First-principles data

formula	space group	case	functional	average volume per atom [Å3/atom]
CuZn₂AlS₄ (copper zinc aluminum sulfide)	No. 62	-	B3LYP	20.5
NaAuH₂ (sodium gold hydride)	No. 166	-	r2SCAN	14.4
BaIr₂As₂ (barium iridium arsenide)	No. 139	-	r2SCAN	21.5
DyMnSi (dysprosium manganese silicide)	No. 62	treated as non-magnetic	r2SCAN	17.1
HIMgO	No. 62	-	r²SCAN+rVV10	17.4
KPbF₃ (potassium lead fluoride)	No. 161	-	r2SCAN	19.2
ordered NaMg₀.₅Zn₀.₅H₃	No. 148	-	r2SCAN	10.3
CHf₂N	No. 123	-	r2SCAN	12.0